Q: What does DFT (r2SCAN) give for ordered CuGa0.5Al0.5O2 (P-3m1, trigonal)?
A: The elastic constant C33 is 557.0 GPa and the elastic constant C44 is 36.85 GPa.

Q: What does optB88-vdW give for tungstenite (tungsten(IV) sulfide) (P6_3/mmc, hexagonal)?
A: The elastic constant C33 is 56.67 GPa, the elastic constant C44 is 14.83 GPa and the Poisson's ratio (Hill average) is 0.229.

Q: What does DFT (PBEsol) give for B1 In2 Sb3 (I-4m2, tetragonal)?
A: The elastic constant C33 is 88.12 GPa and the elastic constant C44 is 28.65 GPa.

Q: What does PBE+D3(BJ) give for Fe2P-type barium dichloride?
A: The elastic constant C33 is 51.81 GPa, the elastic constant C44 is 17.29 GPa, the Poisson's ratio (Hill average) is 0.316, the longitudinal speed of sound in a polycrystal is 3.757 km/s, the transverse speed of sound in a polycrystal is 1.950 km/s and the elastic Debye temperature is 212.1 K.

Task: estimate the DFT (PBEsol) result for O6 Pb1 Sn2 Sr1 (P4/mmm, tetragonal).
Answer: elastic constant C33 301.9 GPa, elastic constant C44 81.46 GPa, Poisson's ratio (Hill average) 0.263, longitudinal speed of sound in a polycrystal 6.018 km/s, transverse speed of sound in a polycrystal 3.414 km/s and elastic Debye temperature 475.3 K

Q: What does DFT (PBE) give for ordered LiTa0.5Nb0.5O3 (R-3, rhombohedral)?
A: The elastic constant C33 is 275.6 GPa, the elastic constant C44 is 110.9 GPa, the Poisson's ratio (Hill average) is 0.220, the longitudinal speed of sound in a polycrystal is 6.840 km/s, the transverse speed of sound in a polycrystal is 4.097 km/s and the elastic Debye temperature is 609.5 K.

Q: What does DFT (PBEsol) give for Li3As (P63/mmc)?
A: The elastic constant C33 is 94.59 GPa, the elastic constant C44 is 22.20 GPa, the Poisson's ratio (Hill average) is 0.158, the longitudinal speed of sound in a polycrystal is 5.545 km/s, the transverse speed of sound in a polycrystal is 3.533 km/s and the elastic Debye temperature is 461.9 K.

Q: What does DFT (LDA) give for Ba1 O6 Pb1 Sn2 (P4/mmm, tetragonal)?
A: The elastic constant C33 is 314.5 GPa, the elastic constant C44 is 88.80 GPa, the Poisson's ratio (Hill average) is 0.264, the longitudinal speed of sound in a polycrystal is 5.979 km/s, the transverse speed of sound in a polycrystal is 3.387 km/s and the elastic Debye temperature is 471.1 K.